First-principles data

We ran r²SCAN on InAs [F-43m] (shear plane (111), shear direction [11-2], remaining stresses zero) and found that its strain normal to the plane (at 42% shear strain) is -2.4 %.
When Mo(PhEt)2 adsorbed on Mo(321) precovered with 9.0 NH per nm² (1.67 nm² cell, PhEt: ethylbenzene) is calculated with optB88-vdW//rev-vdW-DF2 (remark: the same calculation in rev-vdW-DF2 missed its lab check on clean surfaces; the search may have missed a lower arrangement of the layer), the adsorption energy (negative if bound) is -0.90 eV.
We ran r²SCAN on decohesion between adjacent (10-10) planes in ZrB2 [P6/mmm] (AlB2-type) (remark: this method missed its lab check; r2SCAN probably overstates the clean faces' magnetism; leaves out plastic flow and lattice trapping) and found that its Griffith mode-I fracture toughness (lowest over the crack front's directions) is 2.01 MPa m^0.5 and its Griffith mode-I fracture toughness (highest over the crack front's directions) is 2.05 MPa m^0.5.
We ran r²SCAN ΔSCF on r²SCAN+rVV10 geometries on an O atom (in C4H13N2O3Si; bonded to O and C) of the adsorbed product of the step O-SiH(NMe2)2* + O3 → O-SiH(NMe2)(NMeCH2-OOOH)* (earlier: SiH(NMe2)3 binds at O-H and loses NMe2 as HNMe2) on α-cristobalite SiO2(101) with 4.9 single silanols per nm² (coverage 0.61 per nm²) (remark: its lab check passed, but had no case like this; the product may have lower forms) and found that its initial-state part of the O 1s shift (relative to the substrate's own line) is 1.51 eV.
We ran r²SCAN on B on Mg's site in MgO [Fm-3m] (charge +1, C3v symmetry, local vibrational mode: the highest of 3, 2-fold degenerate) and found that its share of the mode's kinetic energy (on the defect's B) is 0.74, its share of the mode's kinetic energy (on an O 1.41 Å from the defect's B, the highest in share of 3 such) is 0.08, its share of the mode's kinetic energy (on an O 1.41 Å from the defect's B, the 2nd highest in share of 3 such) is 0.08 and its share of the mode's kinetic energy (on an O 1.41 Å from the defect's B, the 3rd highest in share of 3 such) is 0.07.
When a Ga atom (with a share of the trapped electrons; neighbours O at 1.85, 1.90 and 1.92 Å; nearest metal Ga at 3.06 Å; 1.7 Å from the defect) at an O vacancy (charge 0; the missing O was bonded to 2 In and 2 Ga; nearest metals Ga at 1.7 Å, In at 2.3 Å, Ga at 2.4 Å, In at 2.5 Å and Ga at 3.5 Å) in indium gallium oxide (amorphous, 3 In per 1 Ga) is calculated with HSE06 ΔSCF on r²SCAN geometries (remark: not checked against measurements; a learned potential made the glass; the structure isn't a minimum in HSE06; it may ionize in a larger cell), the core-level Ga 2p binding-energy shift (relative to its element's mean in the defect-free film) is -1.39 eV.
We ran rev-vdW-DF2//r²SCAN+rVV10 on the etch step (*Ge)2(*GeH)GeBr + HF(g) → (*Ge)2GeBrF + *GeH2 (HF breaking the Ge-Ge dimer bond) on H/Ge(100)-(2×1) with H-Ge-Ge-H dimers (A_cell = 1.28 nm²) (remark: not checked against measurements) and found that its adsorption energy before reaction (negative if bound) is -0.33 eV and its reaction energy (from the separated reactants to the product) is -0.30 eV.
We ran r²SCAN+rVV10 on the TiN/o-Hf0.5Zr0.5O2/TiN stack in short circuit ((001)-oriented Pca2_1 film, N-terminated (111) electrodes) (8 cation planes thick, ordered alloy, rock-salt TiN strained to fit the film, abrupt single-domain model, polarization counted from cubic fluorite, with 1/2 H added for each outermost cation at its top interface, at the top electrode) (remark: this method missed its lab check; an electrode reconstructed; includes any change in the interface's bonding) and found that its change in the electron barrier on polarization switching (pointing away from the electrode minus toward it) is -1.90 eV and its effective screening length is -0.111 Å.
When an intermediate species in the gas-phase formation of Ti(GeH2Br)Br3 from TiBr4 and GeH2 via insertion (on the singlet surface but off the reaction path, with the old bonds as well as the new) is calculated with PW6B95-D3(BJ)//ωB97X-D3(BJ) (remark: not checked against measurements), the enthalpy at 298 K relative to the separated reactants is -120.6 kJ/mol.
We ran ωB97M-V/SMD//B3LYP-D4 on the third transition state in the aqueous oxidation of the Si-Si bond of Si(OH)3-Si(SiH3)(GeH3)2 (a cluster model of SiGe) by peracetic acid (3 further explicit waters, etchant at 1 mol/L, multistep oxidation; at this point: Si-O forms, Si-Si breaks, O-O breaks and H transfer) and found that its Si-Si Wiberg bond order (bond to the leaving group) is 0.68, its intrinsic atomic orbital charge on the central Si is 1.61 e and its intrinsic atomic orbital charge on the leaving Si is -0.13 e.
We ran ωB97M(2) with measured sublimation enthalpies and rev-vdW-DF2's formation energy of the solid on the reaction Ti(N(CH3)2)4(g) + 9/4 [AlH(CH3)2]2(g) → Al3Ti(s) + 3/2 Al(CH3)3(g) + 4 CH3NCH2(g) + 2 H2(g) + 9/2 CH4(g) (remark: the same calculation in ωB97M-V missed its lab check) and found that its reaction enthalpy at 298 K is 3.04 eV.
When the surface reaction HCOOH_ads → COOH_ads + H_ads on Ir(111) with 7.8 × 10¹⁴ cm⁻² of preadsorbed CO (slab cell with a surface area of 1.03 nm²) is calculated with optB88-vdW//rev-vdW-DF2 (remark: the same calculation in rev-vdW-DF2 missed its lab check on clean surfaces' barriers; the layer rearranges into a higher form than its reference, and a lower one may exist; any barrier to entering the layer is left out; the saddle is mainly another motion than the bond's breaking), the energy of the transition state relative to the gas-phase reactant is 0.25 eV.
We ran HSE06 on r²SCAN geometries on a Ga atom (neighbours O at 1.82, 1.82, 1.86 and 1.91 Å; nearest metal Ga at 2.99 Å; 4.97 Å from the defect) at an O vacancy holding one H (charge 0; as H on metal; the missing O was bonded to 1 Ga and 2 Zn; nearest metals Zn at 1.6 Å, Ga at 1.9 Å, Zn at 1.9 Å, Ga at 3.3 Å and Ga at 3.4 Å) in amorphous Ga-Zn oxide (Ga:Zn = 1:1) (remark: not checked against measurements; a learned potential made the glass; this method's Ga and In couplings were 30 to 70% too small in two measured radicals; the isotropic part lacks core polarization; this form is never the stable one in HSE06) and found that its isotropic ⁶⁹Ga hyperfine coupling is 100 MHz, its principal ⁶⁹Ga hyperfine value (smallest in size) is 94.0 MHz, its principal ⁶⁹Ga hyperfine value (middle in size) is 95.0 MHz and its principal ⁶⁹Ga hyperfine value (largest in size) is 111 MHz.
We ran RPBE//r²SCAN+rVV10 on the ligand transfer F* + SiCl2(CH3)2 → Cl* + SiFCl(CH3)2, which hands Cl to a top Li atom (originally bonded to 5 F) on LiF(100) (1.18 nm² slab cell) (remark: not checked against measurements; the product has a lower form) and found that its reaction energy (from the separated reactants to the separated products) is 1.11 eV and its desorption energy of the gaseous product is 0.07 eV.
When the point defect Ir_i in beta-Si3N4 [P63/m] (charge +1, spin 1, about S6 symmetry, nucleus: N with 3 Si at 1.76 Å and 1 Ir at 2.46 Å, 2.46 Å from the atom with the most spin, mean of 6 alike) is calculated with PBEsol on HSE06 geometries, the isotropic ¹⁴N hyperfine coupling a is 9.29 MHz, the axial ¹⁴N hyperfine coupling b (A∥ = a + 2b) is 2.18 MHz, the quadrupole coupling eQVzz/h of ¹⁴N is -0.90 MHz and the net spin on the atom (in its Voronoi cell) is 0.082 electrons.
When the prereaction complex for the ligand exchange Ni(C2H5)Cl(g) + Zn(C2H5)2(g) → Ni(C2H5)2(g) + Zn(C2H5)Cl(g) (S = 0) is calculated with ωB97X-D3(BJ), the Ni-H Mayer bond order (longer additional bond between the two reactants) is 0.13 and the total Hirshfeld charge on the first reactant's atoms is 0.05 e.